{"compound": "film of YCo5(11-21) [P6/mmm] on CoSi(100) [P213]", "method": "r2SCAN+rVV10", "work of separation (WoS) [J/m2]": 4.22, "shortest nearest-neighbor distance across the interface [Å]": 2.23, "work function difference (YCo5 minus CoSi) [eV]": -0.589}
{"compound": "MgAl2S4/PdSe2 vdW heterojunction", "method": "HSE06 with r2SCAN's spin-orbit shift", "theoretical energy gap of PdSe2 [eV]": 2.25, "theoretical energy gap of MgAl2S4 [eV]": 3.02}
{"compound": "film of TaNi3(100) [Pmmn] on V3S(101) [I-42m]", "method": "r2SCAN+rVV10", "work of separation (WoS) [J/m2]": 4.18, "shortest nearest-neighbor distance across the interface [Å]": 2.22, "work function difference (TaNi3 minus V3S) [eV]": 0.656}
{"compound": "double perovskite NbInBa2O6", "method": "DFT-r2SCAN", "rigidity modulus [GPa]": 87, "modulus of elasticity [GPa]": 221}
{"compound": "R-3m MgAl2Se4(0001) on F-43m GaAs(111)B", "method": "r2SCAN+rVV10", "work of separation (WoS) [J/m2]": 0.306, "shortest nearest-neighbor distance across the interface [Å]": 2.59, "interfacial dipole energy [eV]": -0.984}
{"compound": "Si0.53125Ge0.34375Sn0.125/Si0.03125Ge0.96875 on Si(110)", "method": "HSE06 + spin-orbit coupling", "CBM of Si0.03125Ge0.96875 relative to Si0.53125Ge0.34375Sn0.125 [eV]": 0.297, "theoretical energy gap of Si0.53125Ge0.34375Sn0.125 [eV]": 0.129}
{"compound": "I4mm Pb2ZrTiO6(110) [perovskite (100)] on Fm-3m GeTe(100)", "method": "r2SCAN+rVV10", "work of separation (WoS) [J/m2]": 0.646, "shortest nearest-neighbor distance across the interface [Å]": 3.07, "interfacial dipole energy [eV]": 0.376}
{"compound": "P63/mmc PdTe(10-10) on P4mm PbTiO3(100)", "method": "r2SCAN+rVV10 with HSE06 band edges", "remark": "this method failed a lab check: a barrier's change between two metals on one substrate", "ΦBn [eV]": 1.78, "ΦBp [eV]": 1.08}